Task: estimate the GGA-PBEsol result for a neutral vacant Ni site in tetragonal NiMgCaGe2 (No. 119) (25-atom cell).
Answer: DOS within ~0.4 eV of E_F 0.431 states/eV per atom

Q: What does MACE-MPA-0 (machine-learned potential) give for CoCu2Al4 (Cm)?
A: The atomic volume is 13.5 Å3/atom.

Task: estimate the GGA-PBEsol result for tetragonal SnAg4Se5 (No. 87).
Answer: DOS within ~0.4 eV of E_F 0.478 states/eV per atom

Q: What does r2SCAN meta-GGA give for a (10-10) slab of hexagonal BiCuCa (No. 189) (18.6 Å film)?
A: The DOS within ~0.2 eV of E_F is 0.023 states/eV per atom.

Q: What does GGA-PBEsol give for a substitutional Co impurity at the Ni site in Heusler Ni2LiGe (1 in 16)?
A: The DOS within ~0.4 eV of E_F is 0.585 states/eV per atom.

Q: What does LC-ωPBE give for P substituting for O (2-fold site) in KN2O2SF5 (P21/m) (1 in 8)?
A: The calculated widest DOS gap near the Fermi level E_F is 7.922 eV, the calculated gap between the highest occupied and lowest unoccupied levels is 7.922 eV, the total spin magnetic moment of the cell is 1 Bohr magnetons and the highest spin magnetic moment among all atomic sites is 0.534 Bohr magnetons.

Task: estimate the r2SCAN meta-GGA result for a (11-20) slab of trigonal ZrHfCSb (No. 164) (8.5 Å film).
Answer: WF 3.96 eV

Q: What does GGA-PBEsol give for Cu2HgGeS3Te (Cm)?
A: The E_form is -0.25 eV atom⁻¹.

Task: estimate the HSE06 hybrid DFT result for a (10-10) slab of hexagonal Sn2Al3CoSc3 (No. 189) (6.0 Å film).
Answer: DOS within ~0.2 eV of E_F 0.408 states/eV per atom

Q: What does AM05 give for Pb substituting for Ga in Sr6RhGa2 (P31m) (1 in 6) (remark: doubtful: it includes the strain energy of another functional's geometry)?
A: The energy of substitution is -0.71 eV.

Task: estimate the r2SCAN meta-GGA result for the (001) surface of NbCo (Pnma) (10.0 Å film).
Answer: mean NN distance 2.418 Å, extent of the slab's atomic coordinates along the surface normal 8.328 Å and closest atom–atom distance 2.308 Å

Task: estimate the GGA-PBEsol result for a substitutional W impurity at the Ta site in tetragonal TaCaNO2 (No. 140) (1 in 8).
Answer: calculated gap between the highest occupied and lowest unoccupied levels 0.000 eV